DFT results

formula, space group, case, functional, remark, binding energy to the dislocation (positive = attractive) at a Fermi level 0.09 eV above the VBM [eV], binding energy to the dislocation (positive = attractive) at a Fermi level 0.97 eV above the VBM [eV]
Si, Fd-3m, "interstitial Al at the 90° Shockley partial, Burgers vector 1/6⟨112⟩, line along ⟨110⟩, glide plane (111), core structure: glide set, with the double-period reconstruction, one defect per 15.4 Å of line", HSE06 on r²SCAN geometries, the same calculation in r2SCAN missed its lab check, 1.09, 1.24